Simulation summary

GGA-PBEsol gives the magnesium cadmium mercury telluride Mg₃Cd₂HgTe₆ (#8) (-1.5% uniaxial strain along [100]) an average electron effective mass of 0.10 m0.
GGA-PBEsol gives a two-dimensional crystal of ordered PbS₀.₅Se₀.₅ (-0.8% biaxial strain in its plane) (remark: doubtful) an average electron effective mass of 0.12 m0.
HSE predicts that the strontium hafnium sulfide Sr₃Hf₂S₇ (#139) (on the lattice of Ba3Hf2S7) has an average electron effective mass of 0.27 m0.
GGA-PBEsol gives CaTaNO₂ (#74) an average electron effective mass of 0.30 m0.
HSE06+D3 gives C₁₀H₁₀Au₂Cl₂N₂O₂ (#2) (remark: doubtful) an average electron effective mass of 3.27 m0.
r²SCAN+D3(BJ) predicts that stibnite Sb₂S₃ (#62) (+2.25% shear strain between [001] and [010]) has an average electron effective mass of 0.42 m0.
GGA-PBEsol predicts that Sc6S2OSe6 (Imm2) (remark: doubtful) has an average electron effective mass of 1.54 m0.
rev-vdW-DF2 predicts that LaH2Br (R-3m) has an average electron effective mass of 2.90 m0.
r²SCAN+D3(BJ) predicts that In3GaS4 (Cm) (+1% biaxial strain in the (100) plane) has an average electron effective mass of 0.18 m0.
WC gives C₁₂H₃₀I₄N₂ (#12) (at 6 GPa) an average electron effective mass of 0.96 m0.
r²SCAN+D4 predicts that C₁₅H₇Cl₂N₄O₂ (#14) (at 0.5 GPa) has an average electron effective mass of 0.94 m0.
r²SCAN+rVV10 gives PbFBr (#63) (remark: doubtful) an average electron effective mass of 0.35 m0.